MnAgIn$_{2}$Te$_{4}$ (manganese silver indium telluride) (I$\bar{4}$2m), -3% biaxial strain parallel to (001)
functional: hybrid DFT (HSE06)
near-Fermi-level density of states (DOS, window half-width ≈ 0.2 eV): 0.300 states/eV per atom
spin polarization around the Fermi energy: -68.73 %
largest atomic spin magnetic moment: 4.359 Bohr magnetons

Ti3Al7 (C2/m), -3.6% biaxial strain in the (001) plane, other dimensions held
functional: DFT-PBEsol
near-Fermi-level density of states (DOS, window half-width ≈ 0.2 eV): 0.457 states/eV per atom
E(ε) − E(0): 40.56 meV per atom
mean in-plane normal stress in the tension-positive convention: -12.03 GPa

Nb-Co-Al compound NbCo$_{3}$Al$_{2}$ (P4/mmm)
functional: DFT-PBEsol
near-Fermi-level density of states (DOS, window half-width ≈ 0.2 eV): 0.529 states/eV per atom

Fe-Pd-Mn compound Fe$_{2}$PdMn$_{6}$ (C2/m), +1.6% biaxial strain parallel to (001)
functional: DFT (r2SCAN)
remark: not the ground state; doubtful
near-Fermi-level density of states (DOS, window half-width ≈ 0.2 eV): 0.769 states/eV per atom
spin polarization around the Fermi energy: -10.45 %
largest atomic spin magnetic moment: 3.262 Bohr magnetons

CoB (cobalt boride) (Pnma), [100]–[010] shear strain: +1.5%
functional: optB88-vdW
remark: doubtful: the average over energy may be far from the value at the Fermi level itself, and can even change the other way
near-Fermi-level density of states (DOS, window half-width ≈ 0.2 eV): 0.203 states/eV per atom

PdV$_{2}$Se$_{6}$ (palladium vanadium selenide) (C2/m)
functional: DFT (LDA)
near-Fermi-level density of states (DOS, window half-width ≈ 0.2 eV): 0.695 states/eV per atom

Ti$_{2}$PtNiCu$_{2}$Al$_{2}$ (P$\bar{4}$m2)
functional: hybrid DFT (HSE06)
near-Fermi-level density of states (DOS, window half-width ≈ 0.2 eV): 0.300 states/eV per atom
Voigt–Reuss–Hill shear modulus: 63.00 GPa
Young's modulus (Voigt–Reuss–Hill average): 168.1 GPa
elastic stiffness c11: 280.3 GPa
elastic stiffness c12: 70.12 GPa
elastic stiffness c13: 152.2 GPa

1T-Nb$_{2}$CS$_{2}$ (P$\bar{3}$m1), [1$\bar{1}$00]–[0001] shear strain: +0.75%
functional: optB88-vdW
near-Fermi-level density of states (DOS, window half-width ≈ 0.2 eV): 0.306 states/eV per atom